c-Si, tin–vacancy complex (Sn<sub>Si</sub>–V<sub>Si</sub>), charge -1, spin 1/2, about C2h symmetry, nucleus: Si with 3 Si at 2.34 to 2.40 Å and 1 Sn at 2.81 Å, 3.8 Å from the atom with the most spin, mean of 2 alike / PBEsol on HSE06 geometries (remark: sensitive to the k-mesh) / local spin population from Voronoi analysis -0.011 electrons